Calculated properties

r2SCAN+rVV10 with HSE06 band edges gives a hexagonal TaSi2(10-10) contact on rhombohedral RbNdSe2(10-14) (remark: this method failed a lab check: a barrier's change between two metals on one substrate; 4f levels left out) an n-type SBH of 0.76 eV and a p-type SBH of 1.75 eV.

r2SCAN with HSE06 band edges gives a NbGa3 contact on BP(110) (remark: this method failed its lab check) an n-type SBH of 1.29 eV and a p-type SBH of 0.65 eV.

r2SCAN+rVV10 with HSE06 band edges predicts that the Mo(111)/monolayer MoSSe (Se side down) contact (remark: this method failed a lab check: a barrier's change between two contacts, against spectra) has an n-type SBH of 0.747 eV and a p-type SBH of 1.20 eV.

r2SCAN+rVV10 with HSE06 band edges gives the Pt(111)/monolayer HfSe2 contact (remark: this method failed a lab check: a barrier's change between two contacts, against spectra) an n-type SBH of 0.451 eV and a p-type SBH of 0.685 eV.

r2SCAN with HSE06 band edges gives LaPd5 on ZnO(000-1) (remark: this method failed its lab check) an n-type SBH of -0.01 eV and a p-type SBH of 2.50 eV.

r2SCAN with HSE06 band edges predicts that a Hf2Au contact on diamond(001) (remark: this method failed its lab check) has an n-type SBH of 4.20 eV and a p-type SBH of 1.10 eV.

r2SCAN with HSE06 band edges predicts that Ni3Si on Si(110), with segregated Mo (remark: this method failed its lab check) has an n-type SBH of 0.45 eV and a p-type SBH of 0.67 eV.

r2SCAN with HSE06 band edges gives a Ru2Si contact on Si(110), with Sc segregation (remark: this method failed its lab check) an n-type SBH of 0.45 eV and a p-type SBH of 0.67 eV.